Calculated properties

formula  method  remark  result
B20 PdGa(100) on thortveitite-type In2Si2O7(010)  r2SCAN+rVV10  this method failed a lab check: work of separation  ideal work of separation 1.55 J/m^2
NiGe(210)/CuAu(101) interface  r2SCAN+rVV10  -  ideal work of separation 2.40 J/m^2; adhesion energy Wad (capped at twice the metal's surface energy) 2.40 J/m^2; Young's contact angle 45 deg; interlayer distance at the interface 1.62 Å
tetragonal Mo5Si3(101) on cubic LaRu2(111)  r2SCAN+rVV10  -  ideal work of separation 3.48 J/m^2; smallest cross-interface atomic separation 2.40 Å; contact potential difference 1.99 eV
hexagonal ZnO(11-20) on cubic GaP(100)  r2SCAN+rVV10  -  work of separation W_sep 1.57 J/m^2; min. cross-interface atomic distance 1.89 Å; dipole at the interface 0.41 eV
W-terminated WC(0001)/Ag(001) interface  r2SCAN+rVV10  -  ideal work of separation 3.20 J/m^2; adhesion energy Wad (capped at twice the metal's surface energy) 2.59 J/m^2; Young's contact angle 0 deg; interlayer distance at the interface 2.34 Å
tetragonal Y2BiO2(001) on rhombohedral MgB9N(0001)  r2SCAN+rVV10  this method failed a lab check: work of separation  ideal work of separation 1.93 J/m^2
monoclinic ZrO2(11-1) on cubic InSb(100)  r2SCAN+rVV10  -  ideal work of separation 0.49 J/m^2; smallest cross-interface atomic separation 2.31 Å; interfacial dipole energy -0.57 eV
Ibam V6Si5(010) on R-3c Al2O3(01-12)  r2SCAN+rVV10  this method failed a lab check: work of separation  ideal work of separation 1.35 J/m^2
chalcopyrite CuAlTe2(001) on zinc-blende ZnTe(100), coincidence cell 2  r2SCAN+rVV10  -  work of separation W_sep 1.69 J/m^2; min. cross-interface atomic distance 2.57 Å; dipole at the interface -0.04 eV
CdSb-type ZnAs(010) on monoclinic Gd3BiO3(100)  r2SCAN+rVV10  -  ideal work of separation 0.92 J/m^2; smallest cross-interface atomic separation 1.99 Å; interfacial dipole energy 1.33 eV
Ca(001) on ScN(001) (rock salt structure)  r2SCAN+rVV10  this method failed its lab check  ideal work of separation 0.89 J/m^2; adhesion energy Wad (capped at twice the metal's surface energy) 0.89 J/m^2; Young's contact angle 52 deg
cubic FeSi(100) on monoclinic B4C(010)  r2SCAN+rVV10  -  ideal work of separation 3.54 J/m^2; smallest cross-interface atomic separation 1.91 Å; interfacial dipole energy -0.10 eV